1. Ti3NbCN3 [P4/mmm]: PBEsol bulk modulus K 304 GPa
2. ordered Ag2Te0.5Se2.5 [I4/m]: SevenNet-l3i5 (machine-learned potential) bulk modulus K 58 GPa
3. KIrTe2 [P6_3/mmc]: PBEsol bulk modulus K 47 GPa
4. HfMo3N4 [Pm-3m]: PBEsol bulk modulus K 336 GPa
5. Ti3WZn2 [P4/mmm]: PET-MAD-S 1.6 (machine-learned potential) bulk modulus K 128 GPa
6. Au2In3 [P-3m1]: MACE-MPA-0 (machine-learned potential) bulk modulus K 45 GPa
7. MgInSc2Ni [Cmcm]: MACE-MPA-0 (machine-learned potential) bulk modulus K 61 GPa
8. CaCo2SiGe [I4mm]: HSE06 bulk modulus K 111 GPa
9. TiV2MoN4 [P3m1]: PET-OMat-S (machine-learned potential) bulk modulus K 315 GPa
10. YCoF6 [R-3]: PBEsol bulk modulus K 7 GPa
11. Rb2Pt [Fm-3m]: PET-MAD-S 1.6+D3(BJ) (machine-learned potential) bulk modulus K 18 GPa
12. RbNiAsF6 [P3]: CHGNet 0.3.0 (machine-learned potential) (remark: doubtful) bulk modulus K 25 GPa